First-principles data

* Ta₆C₂N (P312), V_C (q = 0) (site 2 of 2), 27-atom cell, from the pure elements: SCAN (remark: doubtful: it includes the strain energy of another functional's geometry) defect formation energy 2.45 eV
* SiGe7 (P3m1), neutral Ge-on-Si antisite, 72-atom cell, Si-rich: r2SCAN (remark: doubtful: it includes the strain energy of another functional's geometry) defect formation energy -0.05 eV